Calculated properties

transition-state theory on rev-vdW-DF2//r2SCAN+rVV10 predicts that the reaction O-H* + HfBr4 → O-HfBr3* + HBr (first ligand exchange) on SiO2(101) surface (α-cristobalite) bearing 4.9 OH/nm² as single silanols (surface supercell of 1.63 nm²) (remark: r2SCAN+rVV10 missed its lab check on barriers; a lower path may exist) has a log10 of the rate constant in s⁻¹ from the adsorbed state at 300 °C of 8.2 and a log10 of the rate constant in s⁻¹ from the adsorbed state at 400 °C of 8.9.
transition-state theory on ωB97M-V//r2SCAN+rVV10 gives the reaction Si2H6(g) + H* → SiH3* + SiH4(g) (exchange with a surface group; the molecule's Si atom gives one of its own H atoms to the leaving group, and takes the surface's) at a surface Si atom on H-covered Si(001)-2×1, strained by −1.5% in its plane (2.29 nm² cell) (remark: not checked against measurements) a log10 of the rate constant in s⁻¹ from the adsorbed state at 800 °C of 4.0 and a log10 of the rate constant in s⁻¹ from the adsorbed state at 1000 °C of 5.3.
transition-state theory on rev-vdW-DF2//r2SCAN+rVV10 predicts that the reaction SiH2Cl2(g) → SiH2Cl* + Cl* (dissociative adsorption) at the two atoms of one dimer (bare Si and bare Si) on H-passivated Si(001)-2×1, except at the reaction site, with a single Ge atom in the closest non-bonded top-layer site of the same type (surface supercell of 2.36 nm²) (remark: r2SCAN+rVV10 missed its lab check on barriers) has a log10 of the rate constant in s⁻¹ from the adsorbed state at 800 °C of 11.5 and a log10 of the rate constant in s⁻¹ from the adsorbed state at 1000 °C of 11.6.